Simulation summary

[PET-OMat-S (machine-learned potential)] ordered Zr0.5Ti0.5Si0.5Ge0.5 [Pmm2], +3% uniaxial strain along [100]: energy relative to the unstrained cell = 6.456 meV/atom, uniaxial stress, positive in tension = 3.829 GPa
[PET-MAD-S 1.6 (machine-learned potential)] FeAsS [P21/c], +2.25% shear strain between [100] and [010]: energy relative to the unstrained cell = 2.672 meV/atom, shear stress = 2.694 GPa
[DFT (PBE)] ordered Ba0.5Sr0.5TiO3 [Fm-3m], +3% biaxial strain in the (111) plane: energy relative to the unstrained cell = 23.40 meV/atom, mean in-plane stress, positive in tension = 9.659 GPa
[DFT-LDA] ordered MoSe1.5Te0.5 [P3m1], -1.5% uniaxial strain along [11-20], other dimensions held: energy relative to the unstrained cell = 2.774 meV/atom, uniaxial stress, positive in tension = -2.889 GPa
[DFT (PBE)] hcp technetium [P6_3/mmc], +2.4% uniaxial strain along [1-100] (remark: doubtful): energy relative to the unstrained cell = 9.215 meV/atom
[r2SCAN meta-GGA] Rb4Pd3Ni3S8 [C2], +2% biaxial strain in the (001) plane, other dimensions held: energy relative to the unstrained cell = 3.276 meV/atom, mean in-plane stress, positive in tension = 1.045 GPa
[PET-OMAD-S (machine-learned potential)] Rh3AgB4 [Pmm2], +0.5% uniaxial strain along [001] (remark: doubtful: it relaxed to a cell whose proportions differ from the given one's by over 8%): energy relative to the unstrained cell = 0.204 meV/atom, uniaxial stress, positive in tension = 1.115 GPa
[PET-OMAD-S+D3(BJ) (machine-learned potential)] gallium monosulfide, atomically thin sheet, +0.75% uniaxial strain in its plane, at right angles to a shortest lattice vector: energy relative to the unstrained cell = 0.349 meV/atom, uniaxial stress, positive in tension = 0.581 N/m